Computed values

Compound & Case & Theory & q_Bader(Hf, reacting atom) at the TS [e] & q_Bader(F, reacting atom) at the TS [e] & q_Bader(Al, reacting atom) at the TS [e] & q_Bader(Cl, reacting atom) at the TS [e] \\
\hline
HfF4(100) surface & ligand transfer F* + AlCl3 → Cl* + AlFCl2, which hands Cl to a top Hf atom (originally bonded to 6 F), 1.52 nm² cell & r2SCAN+rVV10 & 2.88 & -0.76 & 2.51 & -0.71 \\